{"compound": "ordered Sn0.5Ge0.5S", "space_group": "Pmn21, no. 31", "method": "GLLB-SC", "remark": "doubtful: the k-points may have missed a band edge, or a crossing of bands", "conduction-band effective mass [m₀]": 0.27}
{"compound": "Cd6SeSTe4", "space_group": "P3, no. 143", "system": "uniaxial strain ∥ [1-100]: +2.4%, transverse dimensions constant", "method": "PBE", "conduction-band effective mass [m₀]": 0.06}